Computed values

compound & space group & theory & theoretical Eg [eV] \\
\hline
Ba2CaO3 & P-3m1 & HSE06 & 3.66 \\
SrRh₂GeSi & I4mm, no. 107 & HSE06 & 0.00 \\
Sc₆Ir₅Au & Cmmm, no. 65 & r2SCAN & 0.00 \\
Sr17Ge6N14 & P-1 & HSE06 & 0.56 \\
Cs₄CdSb₂Cl₁₂ & R3̄m, no. 166 & HSE06 & 3.25 \\
RuSbO₄ & P2/c, no. 13 & HSE06 & 1.72 \\
Ca₃NiCu₈ & R3̄m, no. 166 & r2SCAN & 0.00 \\
MgCd₃Se₄ & P4̄3m, no. 215 & HSE06 & 2.04 \\
BaPbGeS₄ & P2₁/m, no. 11 & HSE06 & 3.18 \\
BaMgS2 & Pmmn & GW (G0W0 from r2SCAN) & 3.98 \\
Sr₂Pb₂EuCu₃O₈ & P4/mmm, no. 123 & r2SCAN+U & 0.21 \\
BaGe₂Te₄ & I4/m, no. 87 & HSE06 & 0.00 \\
C₁₃H₁₂Cl₂N₂OZn & P1̄, no. 2 & HSE06 & 2.90 \\
Mn₃O₂F₆ & Pc, no. 7 & HSE06 & 1.15 \\
Ge₃Se₂S & C2/m, no. 12 & HSE06 & 0.16 \\
Tl₂Bi₂USe₆ & C2/m, no. 12 & HSE06 & 1.94 \\
KNaTe & Pnma & HSE06 & 2.89 \\
Pb9O4Br10 & P4/n & HSE06 & 3.63 \\
C₃₀H₃₆S₄ & P1̄, no. 2 & HSE06 & 2.19 \\
PdPt3Se8 & R-3m & HSE06 & 0.13 \\
Cr3Sb(PO4)4 & Pm & r2SCAN+U & 1.51 \\
GdYI₆ & C2, no. 5 & r2SCAN+rVV10 & 2.51 \\
Li₂PbCeCl₈ & P1̄, no. 2 & HSE06 & 2.18 \\
C9H14ClNO4 & P-1 & HSE06 & 5.44 \\